First-principles data

Formula	Symmetry	System	Theory	Remark	Result	measured
Mg4Ag3Au intermetallic	Im-3m	-	DFT (PBEsol)	-	bulk modulus 78 GPa	-
SnGeO4	P21/c	(001) surface, 7.5 Å film	HSE06@PBE	-	calculated smallest direct gap 2.169 eV	-
cesium potassium indium arsenide (Cs3K9In2As6)	Pm	-	r2SCAN+D3(BJ)-ATM	-	mean electron mass 0.19 m_e	-
gallium aluminum antimonide (Ga4AlSb5)	Cm	Se(Sb) (site 3 of 5), substitution level 1/15	DFT (PBEsol)	-	lattice constant a 7.545 Å; lattice constant b 4.348 Å; lattice constant c 17.68 Å; mean distance from the doped site to its 4 nearest neighbours 2.612 Å; change in volume per atom 0.100 %	-
manganese zinc telluride (MnZnTe2)	P-3m1	(10-10) slab, 7.1 Å slab	DFT (LDA)	-	net moment 1.16 μB/atom	-
(100) CeNi2B2C surface	I4/mmm	5.4 Å slab	rev-vdW-DF2	-	work function 4.09 eV	-
Sn2Ge3SiN8	Pm	-	DFT (PBE)	-	lattice constant a 8.214 Å; lattice constant b 3.189 Å; lattice constant c 8.269 Å	-
rock-salt ZrN	Fm-3m	(001) surface, 6.8 Å film	DFT (r2SCAN)	doubtful	work function 2.06 eV	ZrN (Fm-3m): work function 3.9 eV
AgAl intermetallic	Pm	-	DFT (r2SCAN)	-	lattice constant a 5.592 Å; lattice constant b 2.907 Å; lattice constant c 8.083 Å	-
ZrSiN2F2	-	(010) thin film, thickness: approx. 7 Å, indexing: ordered cell, substitution: Cl for outermost F	HSE06@PBE	-	electron affinity 2.47 eV	-
orthorhombic MgSiN2	Pna21	(010) surface, 13.0 Å film	HSE06@PBE	-	ionization energy 6.40 eV	-
ScAg intermetallic	-	(110) thin film, thickness ≈ 7 Å, Zn substituted for the outermost Sc	DFT (PBE)	-	density of states within about 0.2 eV of the Fermi level 0.639 states/eV per atom	-